Computed values

Task: estimate the DFT (PBE) result for orthorhombic ordered In0.5Ga0.5Se in I222, No. 23 ((001)-plane biaxial strain: +2%).
Answer: longest In bond length in the first coordination shell 3.521 angstrom and ε⊥ (normal to the (001) plane) -1.500 %